Simulation summary

[HSE06] potassium hexafluorobromate(V) (space group R-3m, rhombohedral): volume = 16.0 Å3/atom
[PBEsol] VRh3 (space group R-3m): density of states within about 0.4 eV of the Fermi energy = 0.743 states/eV per atom, largest normal-mode wavenumber at the simulation cell's Brillouin-zone center = 281.4 cm⁻¹
[WC] Hf6NiGe2 (space group P-62m): density of states within about 0.2 eV of the Fermi energy = 0.949 states/eV per atom
[r²SCAN] Ba5Ga (space group P4/mmm, tetragonal): volume = 54.7 Å3/atom
[WC] Rh3Sn (space group Pm-3m, cubic): E_form = -0.24 eV atom⁻¹
[HSE06] Ta4NbCN4 (space group P3m1, trigonal) (remark: doubtful: it includes the strain energy of another functional's geometry): E_form = -1.13 eV atom⁻¹
[GW (G0W0@HSE06)] rhombohedral aluminium carbide, +1% axial strain in the [11-20] direction: calculated smallest valence-to-conduction band gap at the same k-point = 3.007 eV
[HISS] ordered Zr0.5Ti0.5Si (space group P21/m, monoclinic): volume = 15.9 Å3/atom